First-principles data

According to DFT-r2SCAN, TaCoRh [P63/mmc] has an elastic constant C11 of 432 GPa, an elastic constant C12 of 213 GPa, an elastic constant C13 of 121 GPa, an elastic constant C33 of 482 GPa and an elastic constant C44 of 70.0 GPa.
According to DFT-r2SCAN, AuMg2Sr [Cmcm] has an elastic constant C44 of 17.3 GPa, an elastic constant C55 of 34.6 GPa and an elastic constant C66 of 24.6 GPa.
At the r2SCAN+U level, MnV5(PO4)6 [P1] shows an elastic constant C44 of 52.9 GPa, an elastic constant C55 of 51.6 GPa, an elastic constant C66 of 40.3 GPa, an elastic constant C14 of 4.1 GPa, an elastic constant C15 of -21.0 GPa and an elastic constant C16 of -11.5 GPa.
According to DFT-r2SCAN, In2Pt3Si [Cmcm] has an elastic constant C11 of 212 GPa, an elastic constant C12 of 128 GPa, an elastic constant C13 of 91.4 GPa, an elastic constant C22 of 193 GPa, an elastic constant C23 of 112 GPa and an elastic constant C33 of 338 GPa.
According to r2SCAN+rVV10, La6Ge2AsS3 [C2/m] has an elastic constant C11 of 155 GPa, an elastic constant C12 of 27.6 GPa, an elastic constant C13 of 27.6 GPa, an elastic constant C22 of 127 GPa, an elastic constant C23 of 64.0 GPa and an elastic constant C33 of 121 GPa.
According to DFT-r2SCAN, potassium orthogermanate [P-1] has an elastic constant C24 of 4.6 GPa, an elastic constant C25 of 7.8 GPa, an elastic constant C26 of 4.6 GPa, an elastic constant C34 of -6.2 GPa, an elastic constant C35 of -4.7 GPa and an elastic constant C36 of 2.1 GPa.
According to DFT-r2SCAN, K8(H6TeO6)(P8O24)·2H2O [P-1] has an elastic constant C24 of 0.1 GPa, an elastic constant C25 of 0.1 GPa, an elastic constant C26 of 5.3 GPa, an elastic constant C34 of -4.9 GPa, an elastic constant C35 of -2.8 GPa and an elastic constant C36 of -1.2 GPa.
At the DFT-r2SCAN level, Ca2PdSn2 [C2/m] shows an elastic constant C44 of 30.9 GPa, an elastic constant C55 of 33.8 GPa, an elastic constant C66 of 25.3 GPa, an elastic constant C15 of 0.1 GPa, an elastic constant C25 of 8.1 GPa and an elastic constant C35 of 0.5 GPa.
At the r2SCAN+rVV10 level, tetraphosphorus decasulfide [P-1] shows an elastic constant C45 of -0.6 GPa, an elastic constant C46 of -1.0 GPa and an elastic constant C56 of 1.0 GPa.
According to DFT-r2SCAN, ReP3 [Pnma] has an elastic constant C44 of 169 GPa, an elastic constant C55 of 165 GPa and an elastic constant C66 of 101 GPa.
According to DFT-r2SCAN, Sc6Ge2Te3S [C2/m] has an elastic constant C46 of -6.7 GPa.
At the DFT-r2SCAN level, ordered SrMg0.75Zn0.25 [P4/mmm] shows an elastic constant C11 of 33.4 GPa, an elastic constant C12 of 15.1 GPa, an elastic constant C13 of 17.9 GPa, an elastic constant C33 of 29.6 GPa, an elastic constant C44 of 21.5 GPa and an elastic constant C66 of 17.9 GPa.
At the DFT-r2SCAN level, CaSF [Cmce] shows an elastic constant C44 of 64.0 GPa, an elastic constant C55 of 28.9 GPa and an elastic constant C66 of 27.2 GPa.
At the DFT-r2SCAN level, TaMg2LaN4 [Pmn21] shows an elastic constant C44 of 41.9 GPa, an elastic constant C55 of 63.5 GPa and an elastic constant C66 of 55.9 GPa.
At the DFT-r2SCAN level, In3GaO6 [R-3] shows an elastic constant C15 of 19.0 GPa.
According to DFT-r2SCAN, LaY2Pt2AgIn3 [Amm2] has an elastic constant C11 of 115 GPa, an elastic constant C12 of 79.0 GPa, an elastic constant C13 of 74.8 GPa, an elastic constant C22 of 141 GPa, an elastic constant C23 of 60.5 GPa and an elastic constant C33 of 146 GPa.
At the r2SCAN+rVV10 level, CuLaBaTe3 [Pnma] shows an elastic constant C11 of 68.1 GPa, an elastic constant C12 of 17.4 GPa, an elastic constant C13 of 26.8 GPa, an elastic constant C22 of 76.8 GPa, an elastic constant C23 of 28.1 GPa and an elastic constant C33 of 47.2 GPa.
According to DFT-r2SCAN, RhNi3La2Si4 [P-4m2] has an elastic constant C11 of 234 GPa, an elastic constant C12 of 69.1 GPa, an elastic constant C13 of 102 GPa, an elastic constant C33 of 185 GPa, an elastic constant C44 of 97.0 GPa and an elastic constant C66 of 47.9 GPa.
According to DFT-r2SCAN, Ga3Fe4Ti [Pmmm] has an elastic constant C44 of 123 GPa, an elastic constant C55 of 73.5 GPa and an elastic constant C66 of 80.0 GPa.
According to DFT-r2SCAN, Nb7Ta2Ti3 [Immm] has an elastic constant C11 of 225 GPa, an elastic constant C12 of 125 GPa, an elastic constant C13 of 130 GPa, an elastic constant C22 of 211 GPa, an elastic constant C23 of 143 GPa and an elastic constant C33 of 209 GPa.
At the DFT-r2SCAN level, CoErC [P42/mmc] shows an elastic constant C11 of 355 GPa, an elastic constant C12 of 44.0 GPa, an elastic constant C13 of 71.8 GPa, an elastic constant C33 of 218 GPa, an elastic constant C44 of 52.7 GPa and an elastic constant C66 of 39.0 GPa.
At the DFT-r2SCAN level, keithconnite (Pd20Te7) shows an elastic constant C15 of 3.2 GPa.
At the r2SCAN+rVV10 level, NbS2Br2 [P-1] shows an elastic constant C45 of 0.0 GPa, an elastic constant C46 of -0.7 GPa and an elastic constant C56 of 0.4 GPa.
At the r2SCAN+U level, IrNiSr3O6 [R-3c] shows an elastic constant C11 of 197 GPa, an elastic constant C12 of 88.2 GPa, an elastic constant C13 of 67.6 GPa, an elastic constant C33 of 243 GPa, an elastic constant C44 of 50.2 GPa and an elastic constant C14 of 3.3 GPa.
According to DFT-r2SCAN, V2Ni8Rh [C2/m] has an elastic constant C44 of 151 GPa, an elastic constant C55 of 74.3 GPa, an elastic constant C66 of 148 GPa, an elastic constant C15 of -26.5 GPa, an elastic constant C25 of 1.1 GPa and an elastic constant C35 of 27.5 GPa.
According to DFT-r2SCAN, V3PdAu [I4mm] has an elastic constant C11 of 191 GPa, an elastic constant C12 of 130 GPa, an elastic constant C13 of 140 GPa, an elastic constant C33 of 196 GPa, an elastic constant C44 of 78.5 GPa and an elastic constant C66 of 73.3 GPa.
According to r2SCAN+U, RuFe2Ba3O9 [P63mc] has an elastic constant C11 of 221 GPa, an elastic constant C12 of 87.7 GPa, an elastic constant C13 of 68.4 GPa, an elastic constant C33 of 247 GPa and an elastic constant C44 of 44.0 GPa.
At the DFT-r2SCAN level, Ga2Se2S [Cc] shows an elastic constant C11 of 54.0 GPa, an elastic constant C12 of 21.1 GPa, an elastic constant C13 of 14.3 GPa, an elastic constant C22 of 68.3 GPa, an elastic constant C23 of 18.8 GPa and an elastic constant C33 of 108 GPa.
According to r2SCAN+U, VTiO4 [Pm] has an elastic constant C46 of -1.5 GPa.
According to r2SCAN+rVV10, CuAsTe2 [Pnma] has an elastic constant C11 of 79.1 GPa, an elastic constant C12 of 17.7 GPa, an elastic constant C13 of 18.1 GPa, an elastic constant C22 of 86.8 GPa, an elastic constant C23 of 31.6 GPa and an elastic constant C33 of 57.0 GPa.
At the DFT-r2SCAN level, Ta5Nb7 [Cmmm] shows an elastic constant C44 of 36.5 GPa, an elastic constant C55 of 34.8 GPa and an elastic constant C66 of 29.9 GPa.
According to DFT-r2SCAN, Sc8As3Se4 [C2/m] has an elastic constant C46 of 0.6 GPa.